Simulation summary

Crystal, Symmetry, Functional, Remark, Formation energy referenced to the C2/m phases of SrZrAs2O8 and SrZrSb2O8 [meV atom⁻¹]
monoclinic SrZrSbAsO8, "Cm, no. 8", r2SCAN+rVV10, doubtful: the cell and its end members may not have kept one structure, 62.28